Q: What does r2SCAN give for a Zn atom (neighbours O at 1.92, 1.93, 1.93 and 1.99 Å; nearest metal Zn at 3.12 Å; 2.47 Å from the defect) at interstitial H (charge +1; as a hydroxyl; nearest metals Zn at 2.5 Å, Zn at 2.5 Å, Zn at 2.5 Å, Zn at 2.6 Å and Zn at 2.7 Å) in amorphous InZnO_x (In/Zn = 1/5) (remark: such values missed their lab check; a learned potential made the glass)?
A: The ⁶⁷Zn quadrupolar coupling constant C_Q is -11.3 MHz and the EFG tensor asymmetry is 0.55.

Task: estimate the LAK on r²SCAN geometries result for a Zn atom (bonded to 3 O; to 4 O without the defect; 1.52 Å from the defect) at an O vacancy (charge 0; the missing O was bonded to 1 Ga and 3 Zn; nearest metals Zn at 1.5 Å, Ga at 1.7 Å, Zn at 2.0 Å, Zn at 3.1 Å and Zn at 3.2 Å) in amorphous GaZnO_x (Ga/Zn = 1/2) (remark: such values missed their lab check; a learned potential made the glass).
Answer: ⁶⁷Zn quadrupolar coupling constant C_Q 35.0 MHz

Task: estimate the LAK on r²SCAN geometries result for a Zn atom (bonded to 4 O at 1.92 to 2.15 Å) in amorphous InGaZnO4 (cooled at 270 K/ps) (defect-free, quenched sample 5) (remark: such values missed their lab check; a learned potential made the glass).
Answer: ⁶⁷Zn quadrupolar coupling constant C_Q 14.0 MHz

Q: What does LAK on r²SCAN geometries give for a Zn atom (bonded to 3 O and 1 H; to 4 O without the defect; 1.78 Å from the defect) at an O vacancy holding one H (charge +1; as H on metal; the missing O was bonded to 2 Ga and 1 Zn; nearest metals Ga at 1.9 Å, Zn at 1.9 Å, Ga at 2.4 Å, Ga at 2.4 Å and Ga at 3.4 Å) in In-Ga-Zn oxide (amorphous, 2:1:1 metal atomic ratio) (remark: such values missed their lab check; a learned potential made the glass; the sign means little, as η is near 1)?
A: The ⁶⁷Zn quadrupolar coupling constant C_Q is -17.4 MHz.

Q: What does r2SCAN give for a Zn atom (bonded to 3 O; to 4 O without the defect; 2.52 Å from the defect) at an O vacancy (charge 0; the missing O was bonded to 1 Ga and 3 Zn; nearest metals Ga at 1.6 Å, Zn at 1.6 Å, Zn at 1.9 Å, Zn at 2.5 Å and Zn at 3.3 Å) in amorphous In-Ga-Zn oxide (In:Ga:Zn = 1:3:6) (remark: such values missed their lab check; a learned potential made the glass)?
A: The ⁶⁷Zn quadrupolar coupling constant C_Q is 48.9 MHz and the EFG tensor asymmetry is 0.02.

Q: What does HSE06 on r²SCAN geometries give for a Zn atom (bonded to 4 O; 3.62 Å from the defect) at an O vacancy holding two H (charge 0; as two H on metals; the missing O was bonded to 1 In and 2 Zn; nearest metals Zn at 2.2 Å, In at 2.2 Å, Zn at 2.4 Å, In at 2.9 Å and Zn at 3.2 Å) in In-Ga-Zn oxide (amorphous, 2:1:3 metal atomic ratio) (remark: such values missed their lab check; a learned potential made the glass)?
A: The ⁶⁷Zn quadrupolar coupling constant C_Q is 20.5 MHz.

Q: What does HSE06 on r²SCAN geometries give for a Zn atom (bonded to 4 O; 3.19 Å from the defect) at interstitial H (charge -1; as a hydroxyl; nearest metals Zn at 2.3 Å, Ga at 2.4 Å, Zn at 2.7 Å, In at 2.8 Å and Ga at 2.8 Å) in amorphous In-Ga-Zn oxide (In:Ga:Zn = 3:1:2) (remark: such values missed their lab check; a learned potential made the glass; it may ionize in a larger cell; metals trap two of the electrons, and in HSE06 such forms are almost never as stable as charge +1; includes a lasting rearrangement of the glass; the sign means little, as η is near 1)?
A: The ⁶⁷Zn quadrupolar coupling constant C_Q is -21.3 MHz.

Q: What does HSE06 on r²SCAN geometries give for a Zn atom (neighbours O at 1.93, 2.00, 2.03 and 2.08 Å; nearest metal Zn at 2.78 Å; 2.78 Å from the defect) at interstitial H (charge +1; as a hydroxyl; nearest metals Zn at 2.3 Å, In at 2.5 Å, Zn at 2.7 Å, Zn at 2.7 Å and Zn at 2.8 Å) in amorphous InZnO_x (In/Zn = 1/3) (remark: such values missed their lab check; a learned potential made the glass; includes a lasting rearrangement of the glass)?
A: The ⁶⁷Zn quadrupolar coupling constant C_Q is -23.4 MHz and the EFG tensor asymmetry is 0.28.

Task: estimate the HSE06 on r²SCAN geometries result for a Zn atom (bonded to 4 O at 1.93 to 2.00 Å) in amorphous Ga-Zn oxide (Ga:Zn = 1:1) (defect-free, quenched sample 1) (remark: such values missed their lab check; a learned potential made the glass; the sign means little, as η is near 1).
Answer: ⁶⁷Zn quadrupolar coupling constant C_Q 7.6 MHz

Q: What does LAK on r²SCAN geometries give for a Zn atom (bonded to 4 O and 1 H; to 5 O without the defect; 1.95 Å from the defect) at an O vacancy holding one H (charge +1; as H on metal; the missing O was bonded to 1 In, 1 Ga and 1 Zn; nearest metals In at 1.8 Å, Zn at 2.5 Å, Ga at 2.6 Å, In at 3.2 Å and Zn at 3.4 Å) in In-Ga-Zn oxide (amorphous, 1:1:4 metal atomic ratio) (remark: such values missed their lab check; a learned potential made the glass)?
A: The ⁶⁷Zn quadrupolar coupling constant C_Q is -15.0 MHz.

Q: What does r2SCAN give for a Zn atom (bonded to 4 O; 3.92 Å from the defect) at interstitial H (charge -1; as H on metal; nearest metals In at 1.8 Å, In at 2.1 Å, Ga at 2.9 Å, In at 3.6 Å and In at 3.7 Å) in In-Ga-Zn oxide (amorphous, 10:1:1 metal atomic ratio) (remark: such values missed their lab check; a learned potential made the glass; usually not the lowest form at this charge)?
A: The ⁶⁷Zn quadrupolar coupling constant C_Q is -18.3 MHz and the EFG tensor asymmetry is 0.84.

Task: estimate the r2SCAN result for a Zn atom (bonded to 4 O; 2.79 Å from the defect) at interstitial H (charge -1; as H on metal; nearest metals Ga at 1.6 Å, Ga at 2.5 Å, Zn at 2.8 Å, Zn at 2.9 Å and Zn at 3.4 Å) in In-Ga-Zn oxide (amorphous, 1:3:2 metal atomic ratio) (remark: such values missed their lab check; a learned potential made the glass; usually not the lowest form at this charge; includes a lasting rearrangement of the glass).
Answer: ⁶⁷Zn quadrupolar coupling constant C_Q -13.4 MHz and EFG tensor asymmetry 0.82